{"formula": "tantalum niobium selenide (Ta4NbSe10)", "sg": "No. 8", "xc": "r²SCAN+D3(BJ)", "average nearest-neighbor distance at the 6-coordinate Nb site [angstrom]": 2.610}